Simulation summary

InAl3N4 (Pm)
functional: DFT-HSE06
computed band gap: 3.38 eV

Ruddlesden-Popper Fe₂Sr₃O₆ (I4/mmm, tetragonal), strained +4.5% in shear between [001] and [110]
functional: DFT-HSE06
remark: not the ground state; doubtful
computed band gap: 1.27 eV

HfGeO₄ (Cmmm, orthorhombic), under biaxial strain of +1% in the (001) plane
functional: GW (G₀W₀@r²SCAN)
computed band gap: 3.66 eV

Al₂GaAs₃ (P31m, trigonal)
functional: DD-r²SCANH
computed band gap: 2.09 eV